Q: What does PET-MAD-S 1.6 (machine-learned potential) give for ordered Fe₃Al₀.₅Ga₀.₅Si₂ (I4/mmm)?
A: The frequency of the lowest Γ-point optical mode (negative values denote imaginary frequencies) is 163.0 1/cm.

Task: estimate the r2SCAN+SOC result for CNTa₂V₂ (P3m1).
Answer: formation energy -0.79 eV atom⁻¹

Q: What does PBEsol give for Ag₂FrKTe₂ (P-3m1)?
A: The formation energy is -0.59 eV atom⁻¹.

Task: estimate the PBEsol result for Ba₂F₆Pb (Immm).
Answer: frequency of the lowest Γ-point optical mode (negative values denote imaginary frequencies) 39.70 1/cm, direction-averaged optical dielectric constant 2.720 and directionally averaged long-wavelength refractive index 1.649

Task: estimate the r2SCAN+D3(BJ) result for GaSeH (P1).
Answer: frequency of the lowest Γ-point optical mode (negative values denote imaginary frequencies) 43.76 1/cm

Q: What does PBEsol give for LaPdSi (I4₁md)?
A: The density of electronic states g(E) within roughly 0.2 eV on either side of the Fermi level is 0.620 states/eV per atom.

Q: What does SevenNet-l3i5 (machine-learned potential) give for InMgNiPd (F-43m)?
A: The frequency of the lowest Γ-point optical mode (negative values denote imaginary frequencies) is 117.2 1/cm.

Task: estimate the RPA@r2SCAN result for C₃NbSiW (P3m1).
Answer: formation energy 0.27 eV atom⁻¹

Task: estimate the r²SCAN result for AlCuS₂ (R-3m).
Answer: unit-cell edge length a 3.538 Å, unit-cell parameter c 20.49 Å, crystallographic density D_x 3.470 g cm⁻³, mean distance to the closest neighbouring atom 2.202 Å and average distance from S to its 4 nearest neighbors 2.342 Å
In the lab, AlCuS2 (chalcopyrite, I-42d) shows a density of 3.47 g/cm³.

Q: What does PET-OMat-S (machine-learned potential) give for AlNbV₂ (I4/mmm)?
A: The isotropic shear modulus μ (Hill approximation) is 46.31 GPa, the Hill-averaged Young's modulus is 125.9 GPa, the maximum zone-centre vibrational frequency of the computational cell is 340.3 1/cm, the E_mix (ref. V₃Al and Nb₃Al, both P4/mmm) is 54.93 meV/atom, the Poisson's ratio from the Hill-averaged bulk and shear moduli is 0.359 and the polycrystalline longitudinal sound velocity is 5.919 km s⁻¹.

Q: What does PBEsol give for BaMg2P2 (I4/mmm)?
A: The B_0 is 49 GPa.

Task: estimate the PBEsol result for HfO₅W (Amm2).
Answer: frequency of the lowest Γ-point optical mode (negative values denote imaginary frequencies) -175.2 1/cm

Task: estimate the PBEsol result for Ti4PdInC2 (P-6m2).
Answer: density of electronic states g(E) within roughly 0.2 eV on either side of the Fermi level 0.684 states/eV per atom, isotropic shear modulus μ (Hill approximation) 76.12 GPa, Hill-averaged Young's modulus 197.0 GPa, single-crystal elastic constant C11 296.0 GPa, single-crystal elastic constant C12 97.62 GPa and single-crystal elastic constant C13 91.67 GPa

Q: What does PBEsol give for Nb4Co (I4/m)?
A: The density of electronic states g(E) within roughly 0.2 eV on either side of the Fermi level is 0.920 states/eV per atom, the isotropic shear modulus μ (Hill approximation) is 51.35 GPa, the Hill-averaged Young's modulus is 141.7 GPa, the single-crystal elastic constant C11 is 274.1 GPa, the single-crystal elastic constant C12 is 165.3 GPa and the single-crystal elastic constant C13 is 147.0 GPa.

Q: What does r²SCAN give for AsBeNa (P6₃/mmc)?
A: The formation energy is -0.54 eV atom⁻¹.

Q: What does r²SCAN give for La₂N₄W (Fddd)?
A: The formation energy is -1.41 eV atom⁻¹.

Q: What does optB88-vdW give for AgF₆LiPb (P312)?
A: The V/N is 14.5 Å3/atom.

Task: estimate the PBEsol result for Hg3ZnSeTe3 (Pmm2).
Answer: formation energy -0.22 eV atom⁻¹

Task: estimate the PBEsol result for Al₃As₃BiGa (Pmm2) (remark: without LO-TO splitting).
Answer: highest-frequency Γ mode without LO–TO splitting 360 1/cm

Q: What does MACE-MPA-0 (machine-learned potential) give for Mg3Ca (Fm-3m)?
A: The V/N is 25.8 Å3/atom.

Q: What does TPSSh give for Bi₂HfMgO₆ (R3)?
A: The theoretical electronic band gap is 3.87 eV.

Q: What does LDA give for Al₂RhRu (Fm-3m)?
A: The density of electronic states g(E) within roughly 0.2 eV on either side of the Fermi level is 0.285 states/eV per atom, the average v_F is 8.075 10⁵ m/s, the isotropic shear modulus μ (Hill approximation) is 133.1 GPa, the Hill-averaged Young's modulus is 334.8 GPa, the single-crystal elastic constant C11 is 413.1 GPa and the single-crystal elastic constant C12 is 139.4 GPa.

Task: estimate the r²SCAN result for Br₅Cs₂ITh (Cm).
Answer: V/N 41.5 Å3/atom

Task: estimate the HSE06 result for AuCuGaInSe₄ (I-4).
Answer: harmonic mean of the directional hole effective masses 0.178 m_0